First-principles data

| compound | space group | system | functional | remark | magnetic moment [μB/atom] |
|---|---|---|---|---|---|
| Fe2 Ga1 | P2₁/m, no. 11 | - | PBEsol | doubtful: it relaxed to a cell whose proportions differ from the given one's by over 8% | 1.43 |
| wolframite-type iron vanadate | P2/c, no. 13 | - | TASK | not the ground state | 0.83 |
| ScCo4Sb2 | P42/mnm | (100) surface, 7.3 Å film | LDA | - | 0.83 |
| Fe8 Zn1 | I4/mmm, no. 139 | (110) surface plane, thickness t = 11.9 Å | r²SCAN+rVV10 | - | 2.43 |